DFT results

Within DFT (LDA), ordered Hf0.5Ti0.5S2 (P-3m1, no. 164) (+2% biaxial strain in the (0001) plane, other dimensions held) is found to have a strain energy of 7.527 meV per atom and a mean in-plane normal stress in the tension-positive convention of 3.388 GPa. Within PET-OMAD-S (machine-learned potential), cubic Cs3Sb (Fm-3m, no. 225) (+2.4% uniaxial strain along [110]) is found to have a strain energy of -0.951 meV per atom and an applied uniaxial stress (σ > 0 for tension) of 0.168 GPa. Within Stillinger-Weber (force field), GaN (+3% biaxial strain in the (0001) plane) is found to have a strain energy of 25.65 meV per atom and a mean in-plane normal stress in the tension-positive convention of 11.58 GPa. Within DFT-PBE, ordered PbTe0.5S0.5 (R-3m, no. 166) (+3% biaxial strain in the (0001) plane) is found to have a strain energy of 11.13 meV per atom and a mean in-plane normal stress in the tension-positive convention of 1.890 GPa. Cd4SSeTe2 (P3m1, no. 156) (-1% uniaxial strain along [0001]) was studied in MACE-MPA-0 (machine-learned potential), where its strain energy equals 0.505 meV per atom and its applied uniaxial stress (σ > 0 for tension) equals -0.498 GPa. Within PET-MAD-S 1.6+D3(BJ) (machine-learned potential), wurtzite CdS (-1.2% biaxial strain in the (0001) plane) is found to have a strain energy of 2.047 meV per atom and a mean in-plane normal stress in the tension-positive convention of -1.090 GPa. In2AlSb3 (I-4m2, no. 119) (+1% biaxial strain in the (001) plane) was studied in rev-vdW-DF2, where its strain energy equals 1.207 meV per atom and its mean in-plane normal stress in the tension-positive convention equals 0.570 GPa. Within MACE-MPA-0 (machine-learned potential), Hf3V2N5 (R-3m, no. 166) (+3% uniaxial strain along [0001], other dimensions held) is found to have a strain energy of 9.956 meV per atom and an applied uniaxial stress (σ > 0 for tension) of 9.494 GPa. Within DFT-r2SCAN, In4Ga3PAs6 (R3m) (-1% uniaxial strain along [0001]) is found to have a strain energy of 0.989 meV per atom and an applied uniaxial stress (σ > 0 for tension) of -1.199 GPa. Within r2SCAN+D3(BJ), Bi8Te9 (R-3m) (+2% biaxial strain in the (0001) plane) is found to have a strain energy of 5.591 meV per atom and a mean in-plane normal stress in the tension-positive convention of 1.264 GPa. A 2D sheet of Hf2Ti2S4TeSe3 (+1.5% uniaxial strain along a shortest lattice vector, other dimensions held) was studied in DFT-PBEsol, where its strain energy equals 1.653 meV per atom and its uniaxial membrane stress (negative in compression) equals 1.046 N/m. ZrSe2 (P-3m1, no. 164) (-4.5% uniaxial strain along [11-20]) was studied in PBE+D3(BJ), where its strain energy equals 16.80 meV per atom and its applied uniaxial stress (σ > 0 for tension) equals -4.834 GPa. Within MACE-MPA-0 (machine-learned potential), Ba2TiTaO6 (P4/mmm, no. 123) (+0.5% biaxial strain in the (001) plane) is found to have a strain energy of 0.664 meV per atom and a mean in-plane normal stress in the tension-positive convention of 1.527 GPa. Within GFN1-xTB (tight binding), ordered In0.25Ga0.75N (P3m1, no. 156) (+1% biaxial strain in the (0001) plane) is found to have a strain energy of 1.627 meV per atom and a mean in-plane normal stress in the tension-positive convention of 1.815 GPa. Within SevenNet-l3i5 (machine-learned potential), NaBiF2Br2 (P4mm, no. 99) (+1% biaxial strain in the (001) plane) is found to have a strain energy of 0.639 meV per atom and a mean in-plane normal stress in the tension-positive convention of 0.517 GPa. MgLu4Pd2Zn (R-3m, no. 166) (+2.4% biaxial strain in the (0001) plane, other dimensions held) was studied in MACE-MPA-0 (machine-learned potential), where its strain energy equals 12.99 meV per atom and its mean in-plane normal stress in the tension-positive convention equals 3.705 GPa. CdTe (-1% biaxial strain in the (001) plane) was studied in Stillinger-Weber (force field), where its strain energy equals 1.357 meV per atom and its mean in-plane normal stress in the tension-positive convention equals -0.645 GPa. Within DFT-PBE, InGaS3 (R3c, no. 161) (+1.6% biaxial strain in the (0001) plane) is found to have a strain energy of 4.933 meV per atom and a mean in-plane normal stress in the tension-positive convention of 2.405 GPa. tetragonal GeS2 (I-42d, no. 122) (-0.5% biaxial strain in the (110) plane) was studied in PET-OMAD-S (machine-learned potential), where its strain energy equals 0.161 meV per atom and its mean in-plane normal stress in the tension-positive convention equals -0.226 GPa. Within PET-OMAD-S (machine-learned potential), ordered Mg0.75Cd0.25O (Pm-3m, no. 221) (+2% biaxial strain in the (110) plane) is found to have a strain energy of 8.014 meV per atom and a mean in-plane normal stress in the tension-positive convention of 5.921 GPa. InGa3Se2S2 (P3m1, no. 156) (+3% uniaxial strain along [1-100]) was studied in DFT (LDA), where its strain energy equals 5.445 meV per atom and its applied uniaxial stress (σ > 0 for tension) equals 2.494 GPa. Within BLYP, zinc-blende ZnS (-1.5% biaxial strain in the (001) plane) is found to have a strain energy of 2.857 meV per atom and a mean in-plane normal stress in the tension-positive convention of -1.329 GPa. Within DFT-PBEsol, β-Si3N4 (P63/m) (+2% biaxial strain in the (11-20) plane) (remark: doubtful) is found to have a strain energy of 11.84 meV per atom. AgCuAl (C2/m, no. 12) (+3% biaxial strain in the (001) plane, other dimensions held) was studied in DFT-r2SCAN (remark: doubtful), where its strain energy equals 19.90 meV per atom. Within PET-MAD-S 1.6 (machine-learned potential), Y2Sc2Al3N7 (R-3m, no. 166) (+3.6% shear strain between [1-100] and [0001]) is found to have a strain energy of 6.183 meV per atom and a τ_shear of 5.046 GPa. TiSi4C5 (R3m, no. 160) (+1.2% biaxial strain in the (11-20) plane) was studied in DFT-PBE, where its strain energy equals 4.547 meV per atom and its mean in-plane normal stress in the tension-positive convention equals 5.513 GPa. Within SevenNet-0 (machine-learned potential), Ba3ZrSn2O9 (P4/mmm, no. 123) (+2.4% biaxial strain in the (001) plane) is found to have a strain energy of 14.23 meV per atom and a mean in-plane normal stress in the tension-positive convention of 6.093 GPa. w-BN (P63mc) (-1.6% uniaxial strain along [11-20]) was studied in GFN1-xTB (tight binding), where its strain energy equals 4.230 meV per atom and its applied uniaxial stress (σ > 0 for tension) equals -14.51 GPa. Within MACE-MPA-0+D3(BJ) (machine-learned potential), AgNbS3 (R3c, no. 161) (+2.4% uniaxial strain along [1-100]) is found to have a strain energy of -10.75 meV per atom and an applied uniaxial stress (σ > 0 for tension) of 1.569 GPa. hcp Ag (P63/mmc) (-1% uniaxial strain along [0001]) was studied in EAM (force field), where its strain energy equals 0.762 meV per atom and its applied uniaxial stress (σ > 0 for tension) equals -1.411 GPa. Within PET-OMAD-S (machine-learned potential), NiSe (Fm-3m, no. 225) (+1.5% biaxial strain in the (001) plane) is found to have a strain energy of 5.764 meV per atom and a mean in-plane normal stress in the tension-positive convention of 4.049 GPa. Within SCC-DFTB (tight binding), Si-III (-1.5% biaxial strain in the (001) plane) is found to have a strain energy of 5.854 meV per atom and a mean in-plane normal stress in the tension-positive convention of -3.453 GPa.